Computed values

PBE gives Ba3ZrTi2O9 [Cmmm] ([100] axis strained uniaxially by -3%) a longest O–neighbour distance in the first coordination sphere of 2.099 angstrom and a mean transverse strain ε_trans of 0.746 %.

PBEsol predicts that ZrGeO4 [Cmmm] has a longest O–neighbour distance in the first coordination sphere of 2.113 angstrom.

r²SCAN predicts that ordered Ta0.5Nb0.5O2 [P21/c] ((010) biaxial strain, ε = -1.5%) has a longest O–neighbour distance in the first coordination sphere of 2.090 angstrom and a strain component in the direction normal to (010) of 1.742 %.

r²SCAN gives HfGeSi2O8 [Pmmm] (external pressure of 10 GPa) a longest O–neighbour distance in the first coordination sphere of 1.951 angstrom and a relative change in volume ΔV/V_0 of -3.480 %.

PBE gives InGaScAlO6 [Cm] (external pressure of 5 GPa) a longest O–neighbour distance in the first coordination sphere of 2.198 angstrom and a relative change in volume ΔV/V_0 of -3.503 %.

r²SCAN predicts that ordered Hf0.25Ti0.75O2 [P2] ((001) biaxial strain, ε = +1%) has a longest O–neighbour distance in the first coordination sphere of 2.169 angstrom and a strain component in the direction normal to (001) of -0.841 %.

r²SCAN gives beta-Y2Si2O7 ((100) biaxial strain, ε = -2%) a longest O–neighbour distance in the first coordination sphere of 1.639 angstrom and a strain component in the direction normal to (100) of 1.652 %.

PBE predicts that KRb3Ni2O4 [Amm2] has a longest O–neighbour distance in the first coordination sphere of 1.702 angstrom.

r²SCAN predicts that W3MoO12 [Cm] (at 5 GPa) has a longest O–neighbour distance in the first coordination sphere of 1.977 angstrom and a relative change in volume ΔV/V_0 of -2.836 %.

PBEsol gives TiSi2O6 [C2] ((100) biaxial strain, ε = +2%) a longest O–neighbour distance in the first coordination sphere of 1.805 angstrom.

PBEsol predicts that Hf2ZrTiO8 [Pmm2] has a longest O–neighbour distance in the first coordination sphere of 2.592 angstrom.

PBE gives vaterite CaCO3 (Ama2 model) (external pressure of 2.5 GPa) a longest O–neighbour distance in the first coordination sphere of 1.299 angstrom and a relative change in volume ΔV/V_0 of -4.389 %.